Computed values

## NbRh (P2/m), at 6 GPa
PBEsol results
density of states within about 0.2 eV of the Fermi level: 0.965 states/eV per atom

## CuHf2Sn (P4/mmm)
LAK results
density of states within about 0.2 eV of the Fermi level: 0.735 states/eV per atom
mean Fermi velocity: 3.997 10⁵ m/s

## BiCd4 (P-3m1)
PBEsol results
density of states within about 0.2 eV of the Fermi level: 0.387 states/eV per atom

## OPtTi2Zr (I4/mcm)
OFR2 results
density of states within about 0.2 eV of the Fermi level: 0.757 states/eV per atom